DFT results

BaCaNiF6 in P-31c by r²SCAN+U → magnetization 0.15 T